compound; system; theory; remark; result
interstitial O in amorphous Ga-Zn oxide (Ga:Zn = 5:1); at a site where it rests at charge 0 as a peroxide ion, with O bonded to Ga at 1.88 Å, Zn at 2.33 Å, and O bonded to Ga at 1.96 Å, Zn at 2.05 Å; DFT-HSE06; "a learned potential made the glass; not checked against measurements, and a related check on crystals missed; a single hole may be bound too weakly; one site in one model"; "transition level below conduction band (0/-1) 0.83 eV; transition level below conduction band (-1/-2) 1.79 eV; transition level above valence band (0/-1) 2.54 eV; transition level above valence band (-1/-2) 1.58 eV"
gas-phase reaction BiI2 → BiI + I; -; ωB97M-V//PBE0-D3(BJ); "not checked against measurements; spin-orbit coupling is treated only roughly"; "bond dissociation enthalpy at 298 K 144.0 kJ/mol; Gibbs energy of reaction at 298 K and 1 bar 114 kJ/mol; Gibbs energy of reaction at 500 K and 1 bar 92 kJ/mol; Gibbs energy of reaction at 700 K and 1 bar 70 kJ/mol"
aqueous Ge(GeH3)2(OH)-SiH3 + OH⁻ reaction (Ge–Si cleavage, SiGe cluster model); microsolvated by 3 extra waters, 1 mol/L etchant, associative route; B3LYP-D4/C-PCM; "this method missed its lab check; ωB97M-V's barriers for Ge and SiGe are far above those from measured etch rates"; Gibbs energy rise at 25 °C (between the two points that set ωB97M-V's barrier) 95.0 kJ/mol
A-type La2O3; H–vacancy complex (H_i–V_La), minimum-energy configuration at every charge state; DFT-HSE06; not checked against measurements; "change in formation energy at a hydrostatic volume change of -1.5% (charge -2, Fermi level at the valence band top) 65 meV; change in formation energy at a hydrostatic volume change of +1.5% (charge -2, Fermi level at the valence band top) -89 meV; change in formation energy at -2% biaxial strain in the (001) plane (charge -2, Fermi level at the valence band top) -24 meV; change in formation energy at +2% biaxial strain in the (001) plane (charge -2, Fermi level at the valence band top) -367 meV; change in formation energy at -1% strain under uniaxial stress along [100] in the most favourable orientation (charge -2, Fermi level at the valence band top) -79 meV; change in formation energy at +1% strain under uniaxial stress along [100] in the most favourable orientation (charge -2, Fermi level at the valence band top) -60 meV"
bare TiN(100); "TiCl4 adsorbed on a full inhibitor layer of butanethiol (bound by BuSH → C4H9S* + ½ H2; 5.6 per nm²), 1.78 nm² cell, gas at 10 Pa"; transition-state theory on r²SCAN+rVV10; "not checked against measurements; the reference layer relaxed to a lower form; with estimated vibrations"; log10 of the equilibrium fractional coverage by the intact molecule, ignoring reactions (250 °C) -9.3
the aqueous conversion of [Zn(H3SiO4)2(H2O)3] (trigonal bipyramidal, singlet, ligand bound by 2 O, protonated at O ×6) to [Zn(H3SiO4)2(H2O)4] (octahedral, singlet, ligand bound by 2 O, protonated at O ×6); "balanced by liquid water; ligand, in any protonation state: silicate"; ωB97M-V/SMD//B3LYP-D4 with no outer waters; not checked against measurements; standard Gibbs energy change at 25 °C 5.9 kJ/mol
reaction RhCp(CO)2* → Rh(cyclo[CCHCHCHCH])(CO)2* + H* on Rh(111) precovered with 1.3 (Cp) per nm²; lateral cell area: 1.57 nm²; optB88-vdW//rev-vdW-DF2; "the same calculation in rev-vdW-DF2 missed its lab check on clean surfaces' barriers; it may split as it lands; the barrier may be too high, as the path starts above the reactants' lowest state"; activation barrier from the adsorbed reactant 0.86 eV
amorphous Al2O3 with 7.2 OH per nm²; "reaction Mo(CO)6 → Mo(CO)5* + CO at a full inhibitor layer of aniline (bound by aniline + OH* → C6H6N* + H2O; 4.5 per nm²), 1.11 nm² cell"; ωB97M-V//r²SCAN+rVV10; "not checked against measurements; from a constrained structure, not a true saddle; one patch of a glass that a learned potential made; the slab has a lower form"; "transition-state energy (relative to the separated reactants) 7.22 eV; activation barrier (from the adsorbed state) 7.62 eV"